First-principles data

amorphous SiO$_{2}$ with 4.1×10¹⁴ OH/cm², reaction [C11H19O2]* + HfCp(NMe2)3 → NMe2* + [C11H19O2]Hf(C5H5)(NMe2)2 (HfCp(NMe2)3 = (cyclopentadienyl)tris(dimethylamido)hafnium) at a full inhibitor layer of 2,2,6,6-tetramethyl-3,5-heptanedione (enol) (bound by Hthd + OH* → C11H19O2* + H2O; 1.4 per nm²), 1.45 nm² cell, gas at 10 Pa; transition-state theory on HSE06-D3(BJ)//r2SCAN+rVV10 (remark: not checked against measurements; from a constrained structure, not a true saddle; one patch of a glass that a learned potential made; the reference layer relaxed to a lower form; the slab has a lower form; with estimated vibrations); log10(k/s⁻¹) from the adsorbed state at 250 °C -34.0
β-Si$_{3}$N$_{4}$(0001) slab with coverages of 6.0 nm⁻² for Si-H and 6.0 nm⁻² for NH, reaction N-H* + SiMe3(NMe2) → N-SiMe3* + HNMe2 (SiMe3(NMe2) = (dimethylamino)trimethylsilane), 1.50 nm² cell, gas at 10 Pa; transition-state theory on rev-vdW-DF2//r2SCAN+rVV10 (remark: this method missed its lab check on sticking probabilities); log10(k/s⁻¹) from the adsorbed state at 250 °C -12.1